First-principles data

interstitial O near the interface of SiO2 on Si3N4, 1.4 Å into the amorphous Si3N4 from interface 2, bonded to 2 Si at charge +2, bonded to 2 Si at charge -2 | HISS (remark: one site in one model; includes a wider rearrangement of the stack; the defect moves or rebonds away from this site; not converged with the cell's size; its depth differs with its charge; the same calculation in HSE06 missed its lab check) | effective correlation energy U (charge +1) 0.65 eV
a free-standing (0001) film of 6 cation layers cut from wurtzite (P63mc) AlN, 2×2 cell, with 1 × (OH⁻ added on the positive face and H⁺ added on the negative face) per 33 Å² cell | r2SCAN+rVV10 (remark: not checked against measurements; it may have no barrier to the lower form; only metastable) | effective coordination number in cation layer 1 (counted from the polarization's positive face) 3.7 | effective coordination number in cation layer 2 (counted from the polarization's positive face) 3.8 | effective coordination number in cation layer 3 (counted from the polarization's positive face) 3.8 | effective coordination number in cation layer 4 (counted from the polarization's positive face) 3.6 | effective coordination number in cation layer 5 (counted from the polarization's positive face) 3.7 | effective coordination number in cation layer 6 (counted from the polarization's positive face) 3.7
AlP (F-43m) with O replacing 3.12% of the P atoms (7.6×10²⁰ cm⁻³), periodic array of neutral dopants, at the undoped r2SCAN lattice, site symmetry 3m, no spin-orbit coupling | LAK on r2SCAN geometries (remark: not checked against measurements) | share of the conduction band edge on O 1.3 % | spin splitting of the conduction band edge (minority minus majority) -0.089 eV
Cl-precovered Ru(0001) (5.9 Cl per nm²) with adsorbed N$_{2}$O, 1.02 nm² cell | optB88-vdW//rev-vdW-DF2 (remark: the same calculation in rev-vdW-DF2 missed its lab check on clean surfaces; an adsorbed state may be short-lived) | change in adsorption energy from the clean surface (positive if weaker) 0.44 eV
A-La$_{2}$O$_{3}$, F$_{\mathrm{O}}$-Zr$_{\mathrm{La}}$ associate, charge +1, spin 1/2, on the O site with 6 La at a mean 2.73 Å, about C1 symmetry, nucleus: La with 7 O at 2.31 to 2.80 Å, 3.73 Å from the atom with the most spin | r2SCAN on HSE06 geometries | net spin on the atom (in its Voronoi cell) 0.011 electrons
bilayer MoSSe along the AbA BcB → AbA CaC sliding path (bottom layer S-Mo-Se, top layer Se-Mo-S, read upward), at -2% biaxial strain, sites lettered from the bottom, anions in capitals | LDA (remark: not checked against measurements) | lattice constant (fixed at the lone layer's with this strain) 3.118 Å | change in the electrostatic potential step (vacuum above minus below) 78.6 mV | switchable 2D polarization (half the magnitude of the change in the vertical dipole per area) 0.348 pC/m | sliding barrier 15.38 meV per unit cell | sliding barrier per area 1.827 meV/Å² | peak interlayer shear stress 518 MPa
β-Si$_{3}$N$_{4}$(0001) covered with OH (6.0 nm⁻²) and NH (6.0 nm⁻²), band of the symmetric C-H stretch of CH3 bonded to Si (3 modes per cell) at the reacting site after the step O-H* + SiMe3(NMe2) → O-SiMe3* + HNMe2, 1.5 nm² cell | r2SCAN+rVV10 (remark: not checked against measurements; the product may have lower forms) | infrared intensity (per cell, field normal to the surface) 2.2 km/mol
reactant complex of the gas-phase ligand exchange Mo(CH2CHCH2)Cp(CO)2 + Al(C2H5)3 → Mo(C2H5)Cp(CO)2 + Al(CH2CHCH2)(C2H5)2, singlet | PW6B95-D3(BJ)//ωB97X-D3(BJ) (remark: not checked against measurements) | enthalpy at 298 K relative to the separated reactants -36.5 kJ/mol
Se-substituted zinc blende Zn$_{0.67}$Mg$_{0.33}$O (4.17% of anion sites), stress-free, one quasi-random Zn32Mg16O46Se2 cell | PBEsol (remark: the same calculation in HSE06 missed its lab check) | calculated band gap (counting any defect levels) 1.13 eV
monoclinic ZrO$_{2}$, Nb$_{\mathrm{Zr}}$-H$_{\mathrm{i}}$ associate, charge +1, spin 1/2, about C1 symmetry, nucleus: Zr with 7 O at 2.05 to 2.28 Å, 3.43 Å from the atom with the most spin | HSE06 | net spin on the atom (in its Voronoi cell) 0.005 electrons | net s spin on the atom (in its PAW sphere) 0.001 electrons | net d spin on the atom (in its PAW sphere) 0.003 electrons
wurtzite ZnO [P63mc], N on O's site next to S on O's site, charge 0, spin 1/2, about Cs symmetry, nucleus: Zn with 3 O at 1.96 to 1.99 Å and 1 N at 1.97 Å, 1.97 Å from the atom with the most spin, mean of 2 alike | r2SCAN on HSE06 geometries (remark: the isotropic part lacks core polarization) | isotropic ⁶⁷Zn hyperfine coupling a -8.97 MHz | axial ⁶⁷Zn hyperfine coupling b (A∥ = a + 2b) 4.86 MHz
Al(N(CH$_{3}$)$_{2}$)2Cl(ad) → Al(N(CH$_{3}$)$_{2}$)2(ad) + Cl(ad) on NiAl(100) (Al-terminated) | harmonic transition-state theory on rev-vdW-DF2 (remark: this method missed its lab check on barriers) | log10 of the forward rate constant in s⁻¹ (200 °C) 6.5 | log10 of the forward rate constant in s⁻¹ (300 °C) 7.9 | log10 of the forward rate constant in s⁻¹ (400 °C) 8.9 | log10 of the backward rate constant in s⁻¹ (300 °C, per site at unit coverages) 9.0 | log10 of the reaction probability per collision from the gas (300 °C) 0.0
2×1-reconstructed Ge(100) with each dimer atom terminated by one H, reaction Ge-H* + AlMe3 → Ge-Me* + AlHMe2 (ligand's swap with surface hydrogen), 1.28 nm² cell | rev-vdW-DF2//r2SCAN+rVV10 (remark: not checked against measurements) | adsorption energy before reaction (negative if bound) -0.52 eV | reaction energy (from the separated reactants to the separated products) 0.12 eV | reaction energy (from the separated reactants to the adsorbed products, before desorption) -0.39 eV | desorption energy of the gaseous product 0.51 eV
HfO$_{2}$/SiO$_{2}$ bilayer on (001) silicon, added N atom (bonded to 2 H at 1.00 to 1.01 Å and 1 Si at 1.71 Å; 0.3 Å into the amorphous SiO2 from the Si/SiO2 interface at the channel's upper face) at a Si dangling bond (backed by two Si and one O) with added NH2 (charge 0; 0.2 Å into the amorphous SiO2 from the Si/SiO2 interface at the channel's upper face) in a stack | HSE06 ΔSCF (remark: atoms' shifts narrowly missed their lab check; one small model of the interface) | core-level N 1s binding energy (from the valence band maximum of Si, calibrated to one measured line) 397.45 eV
monoclinic Ga$_{2}$O$_{3}$, Mo$_{\mathrm{Ga}}$ defect, charge +1, spin 1, on the Ga site with 6 O at a mean 2.00 Å, about C1 symmetry, nucleus: Ga with 4 O at 1.82 to 1.87 Å, 3.4 Å from the atom with the most spin | r2SCAN on HSE06 geometries (remark: the sign means little, as η is near 1) | quadrupole coupling eQVzz/h of ⁶⁹Ga -22.2 MHz
bare Ta(110), surface Ta atom (bonded to H and 10 Ta, and to C of the adsorbate; 0.1 Å above the adsorbate-free surface's top heavy atom) beside intact adsorbed SiMe3(NHSiMe3), coverage 0.81 per nm² | r2SCAN on r2SCAN+rVV10 geometries | Bader charge of Ta (ground state) 0.03 e | Bader charge of Ta (with the core hole, counting its charge) -0.67 e
rutile TiO$_{2}$ [P4$_{2}$/mnm], Tc$_{\mathrm{Ti}}$ defect, charge +3, atom: Ti with 6 O at 1.83 to 2.14 Å, 3.6 Å from the defect | PBEsol ΔSCF on r2SCAN geometries (remark: such values missed their lab check, which had only other elements) | core-level Ti 2p binding-energy shift (relative to the perfect crystal) -0.12 eV
($\bar{1}$11)-oriented monoclinic HfO$_{2}$ with a hydroxylated surface holding 2.3 terminal OH, 2.3 bridged OH and 2.3 H$_{2}$O per square nanometre, N atom (in C4H13N2Si; bonded to 2 C and Si) of the adsorbed product of the step O-H* + SiH(NMe2)3 → O-SiH(NMe2)2* + HNMe2, coverage 0.76 per nm² | r2SCAN ΔSCF on r2SCAN+rVV10 geometries (remark: not checked against measurements; the product may have lower forms) | core-level N 1s binding-energy shift (relative to N bonded to 2 C and Si in gaseous SiH(NMe2)3) -0.23 eV | initial-state part of the N 1s shift (relative to N bonded to 2 C and Si in gaseous SiH(NMe2)3) 0.61 eV | final-state (screening) part of the N 1s shift (relative to N bonded to 2 C and Si in gaseous SiH(NMe2)3) -0.84 eV
bilayer of α-In2Se3-type Al2Te3 (fourfold side down) midway between AbBcA BcCaB and AbBcA CaAbC stacking, sites lettered from the bottom, anions in capitals | rev-vdW-DF2 (remark: not checked against measurements; rough, as the gap is nearly or fully closed) | electrostatic potential step (vacuum above minus below) -2076.4 mV
Si-N bond breaking by acid hydrolysis (H$_{3}$O⁺ in water, Si3N4 cluster model Si(NH$_{2}$)$_{2}$(OH)-NHSiH$_{3}$), 2 further explicit waters, etchant at 1 mol/L, associative path | LC-ωPBE-D3(BJ)/SMD//B3LYP-D4 (remark: this method missed its lab check) | Gibbs energy of the reactant complex relative to the separated reactants (25 °C) -29.6 kJ/mol | Gibbs energy of the first transition state relative to the separated reactants (Si-O forms, 25 °C) -11.4 kJ/mol | Gibbs energy of the first intermediate relative to the separated reactants (adduct, 25 °C) -24.9 kJ/mol | Gibbs energy of the second transition state relative to the separated reactants (3 H transfers, 25 °C) -15.2 kJ/mol | Gibbs energy of the second intermediate relative to the separated reactants (adduct, 25 °C) -80.7 kJ/mol | Gibbs energy of the third intermediate relative to the separated reactants (adduct, 25 °C) -43.4 kJ/mol
an interstitial N2 molecule in amorphous In-Zn oxide (In:Zn = 1:5), at a site beside a void where it rests at charge 0 as an N2 molecule, with N bonded to no metal, and N bonded to no metal, Fermi level at the conduction band minimum, against N2 gas | HSE06 (relaxed in HSE06) (remark: a learned potential made the glass; not checked against measurements; without dispersion; one site in one model; includes a lasting rearrangement of the glass) | formation energy (charge 0) 1.92 eV
amorphous GaZnO_x (Ga/Zn = 1/2), O atom (bonded to 1 Ga and 3 Zn; 3.31 Å from the defect) at an O vacancy holding one H (charge -1; as H on metal; the missing O was bonded to 1 Ga and 3 Zn; nearest metals Zn at 1.3 Å, Ga at 1.7 Å, Zn at 2.0 Å, Zn at 2.1 Å and Zn at 3.2 Å) | LAK on r2SCAN geometries (remark: such values missed their lab check; a learned potential made the glass; it may ionize in a larger cell; metals trap two of the electrons, and in HSE06 such forms are almost never as stable as charge +1) | quadrupole coupling C_Q of ¹⁷O 3.32 MHz
(100) facet of HfF$_{4}$, ligand transfer F* + CH3COOH → CH3COO* + HF, which hands CH3COO to a top Hf atom (originally bonded to 6 F), 1.52 nm² cell | rev-vdW-DF2//r2SCAN+rVV10 (remark: r2SCAN+rVV10 missed its lab check on barriers) | activation barrier (from the adsorbed state) 1.13 eV | transition-state energy (relative to the separated reactants) -0.48 eV | reverse barrier (from the adsorbed products) 0.23 eV
tetragonal P42/nmc HfO$_{2}$ with Sc and V substituting 3.12% and 3.12% of the cations, respectively, stress-free, one quasi-random Hf30ScVO64 cell | r2SCAN+rVV10 (remark: not checked against measurements) | shortest edge of the pseudocubic cell 5.047 Å | middle edge of the pseudocubic cell 5.049 Å | longest edge of the pseudocubic cell 5.179 Å
InGaZnO$_{4}$ quenched into the amorphous state at 270 K ps⁻¹, O vacancy holding one H (charge 0; as H on metal; the missing O was bonded to 1 In and 2 Ga; nearest metals Ga at 1.7 Å, Ga at 1.7 Å, Zn at 2.9 Å, In at 3.4 Å and Zn at 3.5 Å) | r²SCAN (remark: not checked against measurements; a learned potential made the glass; this form is never the stable one in HSE06) | standard deviation of the whole ESR pattern from In, Ga and H hyperfine splittings 382.4 mT | standard deviation of the whole ESR pattern from In, Ga and H hyperfine splittings (without the nucleus that adds most) 11.6 mT | participation ratio of the spin (as a share of a cell of about 170 atoms) 0.045
clean Co(0001), Si atom (bonded to H and 3 N) of intact adsorbed SiH(NMe2)3, coverage 1.19 per nm² | r2SCAN ΔSCF on r2SCAN+rVV10 geometries (remark: not checked against measurements; at best metastable, as a reacted form is lower) | core-level Si 2p3/2 binding-energy shift (relative to Si bonded to H and 3 N in gaseous SiH(NMe2)3, after adding the adsorbate-free surface's work function) 0.07 eV | initial-state part of the Si 2p3/2 shift (relative to Si bonded to H and 3 N in gaseous SiH(NMe2)3, after adding the adsorbate-free surface's work function) 2.18 eV | final-state (screening) part of the Si 2p3/2 shift (relative to Si bonded to H and 3 N in gaseous SiH(NMe2)3, after adding the adsorbate-free surface's work function) -2.11 eV
amorphous InGaO_x (In/Ga = 1/5), O atom (bonded to 3 Ga; 3.58 Å from the defect) at interstitial H (charge +1; as a hydroxyl; nearest metals Ga at 2.4 Å, Ga at 2.6 Å, Ga at 2.7 Å, In at 2.8 Å and In at 2.9 Å) | r²SCAN (remark: such values missed their lab check; a learned potential made the glass) | quadrupole coupling C_Q of ¹⁷O 5.41 MHz | field-gradient asymmetry η 0.06
RuCp2 adsorbed on Cu(100), with half a layer of Cl in fourfold hollows (c(2×2)), coverage 0.99 per nm², intact | r2SCAN+rVV10 | deformation energy of the surface 0.00 eV | deformation energy of the adsorbate 0.00 eV | interaction energy of the deformed adsorbate and surface -0.57 eV | nonlocal dispersion term of the adsorption energy -0.46 eV
reaction Zr(CH3)2(Cp)* → Zr(CH3)(Cp)* + CH3* on Si-terminated ZrSi2(021) (axes c < a < b) | rev-vdW-DF2 (remark: this method missed its lab check) | activation barrier from the adsorbed reactant 0.13 eV
ordered Hf$_{0.5}$Zr$_{0.5}$O$_{2}$ [Pc], La$_{\mathrm{Hf}}$-Mg$_{\mathrm{Hf}}$ associate, polar orthorhombic phase, Hf and Zr in alternate (001) planes, charge 0, spin 1/2, about C1 symmetry, nucleus: Mg with 6 O at 2.00 to 2.27 Å, part of the defect, 3.09 Å from the atom with the most spin | r2SCAN on HSE06 geometries (remark: a lower, rearranged state exists) | quadrupole coupling eQVzz/h of ²⁵Mg 9.38 MHz | net spin on the atom (in its Voronoi cell) 0.000 electrons
theta-Al$_{2}$O$_{3}$, Sn$_{\mathrm{i}}$ defect, in the lowest form on its migration path | r²SCAN (remark: a rival form or path lies close; not checked against measurements) | relaxation volume (charge 0) 27.6 Å³
CdTe, Zn$_{\mathrm{Cd}}$ defect, in the growth that favours it most, with chemical potentials relative to the elements of -0.04 eV for Zn and 0 eV for Cd | r2SCAN+rVV10 with HSE06 band edges (remark: not checked against measurements) | formation energy with Fermi level at valence band top (charge 0) 0.08 eV | formation energy with Fermi level in mid gap 0.08 eV